Calculated properties

* AlB3P4 (space group P-43m): SCAN (remark: doubtful: it includes the strain energy of another functional's geometry) mixing energy relative to BP and AlP in the F-43m structure 273.6 meV per atom